First-principles data

InF$_3$ (01$\bar{1}$2), reaction In(dmae)3* → In vacancy + In(dmae)3(g) (dmae = 2-dimethylaminoethoxide) at a top In atom (originally bonded to 6 F), A = 1.17 nm² per surface cell; RPBE//r²SCAN+rVV10 (remark: not checked against measurements; crowded by its periodic images); energy required for desorption of the etch product 1.60 eV
α-PdCl$_2$ (110), reaction PdH2* → Pd vacancy + PdH2(g) at a top Pd atom (originally bonded to 4 Cl), A = 1.55 nm² per surface cell; RPBE//r²SCAN+rVV10 (remark: not checked against measurements; a state may be metastable); energy required for desorption of the etch product 1.98 eV
MnCl2(10-14), reaction Mn(CF3COO)* + Cl* → Mn vacancy + MnCl(CF3COO)(g) at a top Mn atom (originally bonded to 5 Cl), 1.58 nm² cell; RPBE//r²SCAN+rVV10 (remark: not checked against measurements); energy required for desorption of the etch product 0.66 eV
6-fold site of α-AlF$_3$(01$\bar{1}$2), reaction Al(OiPr)3* → Al vacancy + Al(OiPr)3(g) at a top Al atom (originally bonded to 6 F), A = 1.92 nm² per surface cell; r²SCAN+rVV10 (remark: not checked against measurements; a state may be metastable); energy required for desorption of the etch product 5.68 eV
HfF$_4$(100) plus one HfF$_4$ unit, reaction Hf(Me2amd)2* + 2 F* → HfF2(Me2amd)2(g) (Me2amd = N,N'-dimethylacetamidinate) at the added Hf atom (originally bonded to 6 F), A = 1.52 nm² per surface cell; RPBE//r²SCAN+rVV10 (remark: not checked against measurements); energy required for desorption of the etch product 0.16 eV
fluorinated anatase TiO$_2$(101), with 10.3 F per nm², reaction Ti(NH3)2* + 4 F* → Ti vacancy + TiF4(NH3)2(g) at a top Ti atom (originally bonded to 4 O and 2 F), A = 1.16 nm² per surface cell; HSE06-D3(BJ)//r²SCAN+rVV10 (remark: not checked against measurements; a state may be metastable); energy required for desorption of the etch product 3.52 eV
fluorinated α-Al2O3(0001), with 10.2 F per nm², reaction Al(N2H4)* + 3 F* → Al vacancy + AlF3(N2H4)(g) at a top Al atom (originally bonded to 3 F and 3 O), in a rebuilt form of the surface, 1.37 nm² cell; ωB97M-V//r²SCAN+rVV10 (remark: not checked against measurements; the surface has many rebuilt forms, and lower ones may exist); energy required for desorption of the etch product 5.49 eV
β-ZrF$_4$(100) bearing one additional ZrF$_4$ unit, reaction Zr(NH2)4* → Zr(NH2)4(g) at the added Zr atom (originally bonded to 6 F), A = 1.54 nm² per surface cell; RPBE//r²SCAN+rVV10 (remark: not checked against measurements; a state may be metastable); energy required for desorption of the etch product 0.94 eV
CaF$_2$ (111), reaction Ca(py)* + 2 F* → Ca vacancy + CaF2(py)(g) (py = pyridine) at a top Ca atom (originally bonded to 7 F), A = 1.52 nm² per surface cell; ωB97M-V//r²SCAN+rVV10 (remark: not checked against measurements); energy required for desorption of the etch product 6.22 eV
(111)-oriented bixbyite Y$_2$O$_3$ with a clean surface, reaction YCl3(N2H4)* + 3 H* (on O) → Y vacancy holding 3 H + YCl3(N2H4)(g) at a top Y atom (originally bonded to 5 O), A = 1.94 nm² per surface cell; ωB97M-V//r²SCAN+rVV10 (remark: not checked against measurements; a state may be metastable); energy required for desorption of the etch product 7.22 eV
GaF$_3$(01$\bar{1}$2) plus one GaF$_3$ unit, reaction GaI3* → GaI3(g) at the added Ga atom (originally bonded to 6 F), A = 2.01 nm² per surface cell; rev-vdW-DF2//r²SCAN+rVV10 (remark: not checked against measurements; a state may be metastable); energy required for desorption of the etch product 1.62 eV
fluorinated m-HfO$_2$($\bar{1}$11) with 18.3 F/nm², reaction Hf(hfac)3* + F* → Hf vacancy + HfF(hfac)3(g) at a top Hf atom (originally bonded to 6 F; already out on the surface, 6.3 Å from its lattice site), reconstructed surface, 1.31 nm² cell; r²SCAN+rVV10 (remark: not checked against measurements; crowded by its periodic images; the surface has many rebuilt forms, and lower ones may exist; the surface is metastable, as it has a lower form); energy required for desorption of the etch product 3.12 eV